Simulation summary

| formula | space group | case | theory | remark | surface energy γ [J m⁻²] |
|---|---|---|---|---|---|
| InGa3N2As2 | Cm | (010) surface, 3.6 Å film | HSE03 | doubtful: it includes the strain energy of another functional's geometry | -0.1 |